Computed values

With HSE06 hybrid DFT, we obtain for Al2PdPt3Y2 in P3m1, #156 (remark: doubtful: it includes the strain energy of another functional's geometry) a ΔHf of -1.29 eV/atom.
Calculations on Sr2TeI2 in P-3m1, #164 ((0001) biaxial strain, ε = +1%) with rVV10 yield an E_strain of 0.881 meV/atom and an average in-plane normal stress (+ tensile, − compressive) of 0.332 GPa.
Calculations on MoRu2TiN4 in P3m1, #156 with HSEsol yield a volume of 9.7 A^3/atom.
With HSE06 hybrid DFT, we obtain for ZnBeSe2 in P-4m2, #115 (+1% [001] uniaxial strain) a calculated bandgap of 3.48 eV.
With r2SCAN meta-GGA, we obtain for Zr2La2O5Te2 in I4/mmm, #139 (at 9 GPa) a calculated bandgap of 1.00 eV.
Calculations on SnGe5C2 in R3m, #160 ((0001) biaxial strain, ε∥ = +1.5%, ε⊥ = 0) with DFT (PBEsol) (remark: without LO-TO splitting) yield a highest phonon wavenumber at q = 0 (without LO–TO splitting) of 874 1/cm.
Calculations on KNaSbH in P3m1 with vdW-DF2 yield an elastic stiffness c13 of 2.65 GPa, an elastic stiffness c33 of 25.02 GPa, an elastic stiffness c44 of 1.48 GPa, a Hill-averaged Poisson ratio of 0.335, an aggregate compressional wave velocity VP of 2.841 km s⁻¹ and a vt (polycrystal) of 1.417 km s⁻¹.
With DFT (PBEsol), we obtain for Cs2PbCl2Br2 in I4/mmm a hole conductivity effective mass (directional harmonic mean) of 0.355 m₀, a shear modulus (VRH average) of 6.81 GPa, an E_Hill of 18.04 GPa, an elastic stiffness c11 of 42.63 GPa and an elastic stiffness c12 of 5.37 GPa.
With DFT (PBEsol), we obtain for AgMoFr2Cl6 in Fm-3m, #225 (remark: without LO-TO splitting) a highest phonon wavenumber at q = 0 (without LO–TO splitting) of 302 1/cm.
With Tersoff (force field), we obtain for Ge7Si3 in R3m, #160 ((11-20) biaxial strain, ε∥ = +2.4%, ε⊥ = 0) a wavenumber of the lowest-lying optical phonon at the Brillouin zone centre (negative if imaginary) of 65.11 1/cm.
With r2SCAN meta-GGA, we obtain for GaSb2O4Br in P4/mmm, #123 a ΔHf of -1.40 eV/atom.
Calculations on AcLi2NaP2 in P-3m1, #164 ((0001) biaxial strain, ε∥ = -4.5%, ε⊥ = 0) with r2SCAN meta-GGA yield an ε(0) of 20.2.
Calculations on Sn2Ni2ScLa in P-3m1, #164 with DFT-LDA yield a volume of 19.8 A^3/atom.
With DFT (PBEsol), we obtain for PbInTi6 in Pm-3, #200 a B0 of 118 GPa.
With sX-LDA, we obtain for TiOsIrAl in F-43m a calculated bandgap of 0.61 eV.
Calculations on NiCoTe4 in P2/m, #10 with DFT-LDA yield a DOS near EF (about ±0.4 eV) of 0.523 states/eV per atom.
Calculations on Sn2CdPbSe4 in C2/m, #12 ((010) biaxial strain, ε = +1.5%) with DSH+SOC yield a calculated direct band gap of 0.721 eV.
With PBEsol+SOC, we obtain for GaNi8 in I4/mmm, #139 a DOS near EF (about ±0.2 eV) of 1.419 states/eV per atom, a highest spin moment of any atom of 0.409 Bohr magnetons and a max. abs. orbital moment on a single atom of 0.031 Bohr magnetons.
With HSE06 hybrid DFT, we obtain for TiNiAl2 in Cmcm a ΔHf of -0.56 eV/atom.
With HSE06 hybrid DFT, we obtain for AgSrO2 in P4/mmm, #123 (-0.8% [001] uniaxial strain) (remark: without LO-TO splitting) a highest phonon wavenumber at q = 0 (without LO–TO splitting) of 555 1/cm.
Calculations on RhYLaGe in Amm2, #38 with PET-MAD-S 1.6 (machine-learned potential) yield a wavenumber of the lowest-lying optical phonon at the Brillouin zone centre (negative if imaginary) of 49.63 1/cm.
With DFT (PBEsol), we obtain for NbTi2C2 in C2/c, #15 (remark: without LO-TO splitting) a highest phonon wavenumber at q = 0 (without LO–TO splitting) of 672 1/cm.
Calculations on MoWN in P2/m, #10 with mBEEF yield a calculated bandgap of 0.00 eV.
With r2SCAN meta-GGA, we obtain for AlGa3N2P2 in P3m1, #156 a volume of 15.3 A^3/atom.